Simulation summary

1. orthorhombic-I hafnia: r2SCAN averaged Hf self-IFC 363 N/m, averaged O self-IFC 230 N/m